Cd3SnSeTe3 (P4/mmm, #123) by r²SCAN → lowest optical phonon at the zone centre (negative if imaginary) -49.61 cm⁻¹
D019 WCo3 (P63/mmc), -1.5% biaxial strain in the (10-10) plane by CHGNet 0.3.0 (machine-learned potential) → lowest optical phonon at the zone centre (negative if imaginary) 79.22 cm⁻¹
calcium mercury fluoride Ca2HgF6 (Immm, #71), -2.4% biaxial strain in the (001) plane by GGA-PBEsol → lowest optical phonon at the zone centre (negative if imaginary) 100.1 cm⁻¹, mean electronic relative permittivity 2.737, long-wavelength refractive index (mean over directions) 1.654
L12 Pt3Ti by EAM (force field) → lowest optical phonon at the zone centre (negative if imaginary) 92.20 cm⁻¹
Ta-W-Ru compound Ta2WRu3 (Amm2, #38) by GGA-PBEsol → lowest optical phonon at the zone centre (negative if imaginary) 85.03 cm⁻¹
LiMgN3O6 (R3m, #160) by r²SCAN → lowest optical phonon at the zone centre (negative if imaginary) 100.1 cm⁻¹, mean electronic relative permittivity 2.594, long-wavelength refractive index (mean over directions) 1.611, birefringence (extraordinary less ordinary index) 0.133
In3AlP3Sb (R3m, #160), +3.38% shear strain between [0001] and [11-20] by PET-OMat-S (machine-learned potential) → lowest optical phonon at the zone centre (negative if imaginary) 32.93 cm⁻¹
iridium nickel silicide IrNiSi4 (R-3m, #166) by GGA-PBEsol → lowest optical phonon at the zone centre (negative if imaginary) 80.96 cm⁻¹, resistivity from phonons at 300 K (in the basal plane) 15.56 μΩ cm, resistivity from phonons at 300 K (along c) 18.83 μΩ cm, electron-phonon coupling constant λ 0.376, electrons' mean free path at 300 K 11.05 nm
tungsten zinc oxide W2ZnO4 (Fd-3m, #227), -2.25% biaxial strain in the (111) plane, other dimensions held by PET-MAD-S 1.6 (machine-learned potential) → lowest optical phonon at the zone centre (negative if imaginary) -517.4 cm⁻¹
Cs3RbAs4H4 (P1), at 1 GPa by MACE-MPA-0+D3(BJ) (machine-learned potential) → lowest optical phonon at the zone centre (negative if imaginary) 42.67 cm⁻¹
lanthanum iridium hydride LaIrH6 (R-3m, #166) by vdW-DF3-opt1 → lowest optical phonon at the zone centre (negative if imaginary) 73.49 cm⁻¹
Al2S3 (Pbcn), on the lattice of Ga2S3 by r²SCAN → lowest optical phonon at the zone centre (negative if imaginary) 110.4 cm⁻¹